At the LAK level, L21 TiCo₂Al (remark: doubtful) shows a mean atomic volume of 12.8 Å3/atom.

According to BEEF-vdW, H₄CdO₂F₂ [C2/m] (on the lattice of H4NiO2F2) has a calculated direct band gap of 4.246 eV.

At the HSE06 level, ordered CsLaTe₀.₅Se₁.₅ [P3m1] shows a CBM effective mass of 0.54 m₀.

At the r2SCAN+D3(BJ) level, H5PCl2 [Imm2] shows a calculated direct band gap of 6.013 eV.